First-principles data

At the ωB97M-V/SMD//B3LYP-D4 with no outer waters level, [MoCl$_{6}$]²⁻(aq) (octahedral triplet, two unpaired electrons) (remark: a species may have a lower form) shows a min. Mo-Cl Wiberg bond order (WBO) of 0.63 and a greatest Wiberg index W(Mo–Cl) of 0.64.